DFT results

With hybrid DFT (HSE06), we obtain for YZnPO in R-3m a calculated min. direct gap of 2.10 eV and a calculated Eg (with SOC) of 2.02 eV.
Calculations on Zr3CaN4 in Pm-3m with DFT (r2SCAN) yield a ΔHf of -1.8 eV per atom.
Calculations on CuPd2Er5 in I4/mcm with DFT (r2SCAN) (remark: 4f levels left out) yield a calculated energy gap of 0.0 eV.
With r2SCAN+rVV10, we obtain for Na3LiC4O8 in P1 a density ρ of 2.40 g/cm³, an energy relative to the most stable decomposition products of 38 meV/atom and a cohesive energy (E_coh) of 5.35 eV per atom.